Calculated properties

Q: What does r2SCAN give for BiMgF6 (No. 148)?
A: The bulk modulus is 22 GPa.